compound & case & method & closest Mg-Mo approach [Å] & shortest magnesium-magnesium distance [Å] & Bader charge of the Mg solute [e] & grain boundary expansion relative to the clean boundary, measured along the boundary normal [Å] \\
\hline
Mg-doped Σ17(530)[001] symmetric tilt grain boundary in bcc Mo & occupying Mo lattice sites, 3.46 solutes per nm² & DFT (r2SCAN) & 2.77 & 3.15 & 1.54 & 0.07 \\